Calculated properties

O vacancy with added SH near the interface of amorphous Al2O3 on amorphous InGaZnO4, at a depth of 0.6 Å in amorphous Al2O3 from interface 1 by HISS (remark: one site in one model; a lower structure may be missing; the passivant doesn't stay bonded at the defect; includes a wider rearrangement of the stack; not checked against measurements) => binding energy with respect to the gas-phase SH radical (positive when bound) for EF at the conduction band edge of amorphous InGaZnO4 1.40 eV